Calculated properties

HSE06-D3//r2SCAN+rVV10 run on pyrrole adsorbed on β-Si3N4(0001) with 6.0 NH2 and 6.0 NH per nm², molecularly adsorbed at 0.67 per nm² (remark: not checked against measurements) finished: E_slab+ads − E_slab − E_ads,free = -0.58 eV
transition-state theory on r2SCAN+rVV10 run on low-k organosilicate glass (SiCOH) with a 1:3 CH3:Si ratio (Si30C10O55H30 supercell), one NH3 molecule, one amorphous cell, at the diffusion path's bottleneck, nearest atom 1.25 Å from its center in the gas-free matrix, minimum penetrant–matrix distance H–O 2.10 Å (remark: not checked against measurements; the glass is a bond-switching model; may hold only below about 10^5 Pa; a lower path may be missing; uncertain by an order of magnitude or more; a real film may be far more permeable) finished: log10 P at 25 °C for that cell (dilute-gas permeability P in mol/(m·s·Pa)) = -22.0
B3LYP-D4/C-PCM run on sixth transition state in the aqueous cleavage of the Si-N bond of Si(NH2)2F-NHSiH3 (a cluster model of silicon nitride) by H2SO4, 3 further explicit waters, etchant at 1 mol/L, its parts already together, associative path; at this point: 3 H transfers finished: Si(central)–N(leaving) bond length = 1.831 angstrom, magnitude of the imaginary wavenumber = 672 cm-1
harmonic transition-state theory on r2SCAN+rVV10//rev-vdW-DF2 run on surface reaction RhCl3(ads) + SiCl3(ads) → RhCl2(ads) + SiCl4(ads) on the Si-terminated (011) surface of MnP-type RhSi (lattice parameters b < a < c) (remark: the same calculation in rev-vdW-DF2 missed its lab check on barriers; further bonds break past the saddle) finished: log10 k_fwd (s⁻¹ per site, unit coverages) at 200 °C = -0.2, log10 k_fwd (s⁻¹ per site, unit coverages) at 300 °C = 2.1, log10 k_fwd (s⁻¹ per site, unit coverages) at 400 °C = 3.8, base-10 logarithm of the per-site reverse rate constant in s⁻¹ at 300 °C and unit coverages = 6.7
optB88-vdW//rev-vdW-DF2 run on the reaction Al(CH3)2ClF* + RuF4* → Ru(CH3)F4* + Al(CH3)ClF* on Al-terminated RuAl(100) (remark: this method puts whole depositions too far uphill) finished: reaction energy relative to isolated adsorbed species, without coadsorbate interactions = 0.25 eV
B2GP-PLYP-D3(BJ)//ωB97X-D3(BJ) run on gas-phase ion-pair formation e⁻ + In(C5Me5)Me2 → In(C5Me5)Me⁺ + CH3⁻ + e⁻ (remark: not checked against measurements) finished: 0 K thermochemical limit for the reaction = 7.81 eV
PBE0-D3(BJ)//ωB97X-D3(BJ) run on the gas-phase dissociative ionization e⁻ + NbCl4 → NbCl3 + Cl⁺ + 2 e⁻ (remark: not checked against measurements) finished: 0 K thermochemical limit for the reaction = 17.10 eV
r2SCAN + Boltzmann transport with a constant mean free path run on Y5Pd2In4 (Pbam), r2SCAN cell and atomic positions, with b > a > c (remark: this method missed its lab check; a component's sign depends on the scattering that is assumed; so anisotropic that a polycrystal's value can lie far from the mean) finished: initial slope dρ_H/dB of the ordinary Hall resistivity for B ∥ a at 295 K (negative if electron-like) = -3.70 ×10⁻¹⁰ m³/C, ordinary R_H (B ∥ b, B → 0, 295 K) = 0.538 ×10⁻¹⁰ m³/C, R_H (ordinary, B → 0, B ∥ c, T = 295 K, negative if electron-like) = -4.70 ×10⁻¹⁰ m³/C, directional mean of the ordinary Hall coefficient for ω_cτ ≪ 1 at 295 K (R_H < 0 for electrons) = -2.62 ×10⁻¹⁰ m³/C
r2SCAN+rVV10 run on initially bare Ge(100), with buckled dimers (p(2×2)), after adsorbing 12.5 F per nm², 1.28 nm² cell (remark: a rebuilt layer, which a real surface needn't reach) finished: mean Bader charge of added F bonded to 2 Ge = -0.79 e, d_F-Ge (avg.), added F bound to 2 Ge = 2.001 angstrom
r2SCAN+rVV10 with PBEsol's Born charges and ε∞ run on perovskite SrZrO3, (001) film at 0% biaxial strain, space group Pnma, pseudocubic axes a ≤ b, single domain at 0 K and fixed strain (remark: not checked against measurements) finished: ΔD/(ε_0 ΔE) normal to the film between E = ±1 MV/cm = 33.7, change in out-of-plane polarization from 0 to 1 MV/cm = 2.90 μC/cm2, stored energy density U (E = 1 MV/cm, out of plane) = 1.45 J/cm³
DFT-r2SCAN run on amorphous In-Zn oxide (In:Zn = 1:3), Zn atom (bonded to 4 O; 2.61 Å from the defect) at interstitial H (charge -1; as a hydroxyl; nearest metals Zn at 2.0 Å, Zn at 2.2 Å, Zn at 2.6 Å, In at 2.6 Å and Zn at 2.7 Å) (remark: such values missed their lab check; a learned potential made the glass; it may ionize in a larger cell; metals trap two of the electrons, and in HSE06 such forms are almost never as stable as charge +1) finished: ⁶⁷Zn quadrupole coupling constant (C_Q) = 27.1 MHz, EFG tensor asymmetry = 0.53
DFT-HSE06 run on CoSn-type NiIn, DFT-r2SCAN optimised crystal structure finished: average carrier speed at the Fermi level = 9.68 ×10⁵ m/s
DFT (LDA) run on vacancy-compensated Eu-doped Hf0.5Zr0.5O2 (monoclinic, P21/c) with 18.8% Eu on cation sites and 4.69% vacancies on O sites, zero pressure, one Hf13Zr13Eu6O61 SQS (remark: not checked against measurements; 4f levels left out) finished: calculated band gap E_g (counting any defect levels) = 3.7 eV
ωB97X-D3(BJ) run on gaseous N2H⁺, singlet, cation of: diazenyl radical finished: zero-point energy = 0.453 eV
HISS run on V_O near the a-HfO2/a-In2O3 interface, 2.4 Å from interface 1 in a-In2O3, coordinated by 4 In (remark: one site in one model; shallow levels aren't counted; a lower structure may be missing) finished: lowest-formation-energy charge state across the whole amorphous In2O3 band gap = 2 e
rev-vdW-DF2 run on single B-for-Al substitution in the terminating Al plane of Al3Ta(110) finished: height of the boron atom over the uppermost atoms of the pristine surface = -0.54 angstrom, off-center displacement of B = 0.54 angstrom, B–Al NN distance = 2.17 angstrom, B–Ta NN distance = 2.52 angstrom, Bader effective charge of B = -1.63 e, maximum displacement of the host atoms = 0.10 angstrom